First-principles data

r2SCAN+rVV10 gives HoP (Fm-3m) a B0 of 96 GPa.
r2SCAN+rVV10 gives the neutral point defect v_{Hg} in CuHg2AlTe4 (I-42m) a total magnetic moment change ΔM upon vacancy formation of 0.00 μ_B.
DFT-r2SCAN predicts that ZrSn2O6 (P4_2/mnm) has a B0 of 209 GPa.
DFT-r2SCAN gives GdZnGe (P6_3/mmc) a largest local moment of 7.11 μ_B, a μ_0M_s of 0.00 T, a magnitude of the spin polarisation P at the Fermi energy of 0.00 % and an energy of the lowest non-ferromagnetic order relative to the ferromagnetic state of -9 meV per magnetic atom.
band alignment (HSE06, as a correction to r2SCAN+rVV10) predicts that Sr2NdRuO6(11-1) surface (C2/m) (remark: from the mean of two faces 0.7 eV apart; about 1.4 eV more on a face of like energy; 4f levels left out) has an Ev(InP) − Ev (HSE06, lowest-energy facet) of -0.59 eV.
DFT-r2SCAN predicts that YNiGe2(131) surface (Cmcm) (remark: on (131), next to Ni) has a ΔE‡_diss(CH4*, r²SCAN) of 1.22 eV, a r²SCAN barrier height Eb for dissociative chemisorption of gaseous CH4 of 1.008 eV and a CH4 dissociation TS energy (r2SCAN) of 1.01 eV.
DFT-r2SCAN gives CsCl-type ScCu a shear modulus G of 45 GPa and a Young's modulus of 116 GPa.
DFT-r2SCAN gives the (102) surface of ZnAl2SiN4 (I-42m) a specific surface energy of 2.47 J/m².
r2SCAN+U predicts that LiBa2ScO4 (P4/mmm) has a total magnetic moment per atom of 0.00 μB per atom.
r2SCAN+rVV10 gives half-Heusler LiMgSb a B0 of 41 GPa.
r2SCAN+U+rVV10 predicts that ilmenite-type MgMnO3 has a B0 of 186 GPa.
DFT-r2SCAN predicts that Y16Rh15Cd (Fm-3m) has a V/N of 20.3 Å^3/atom.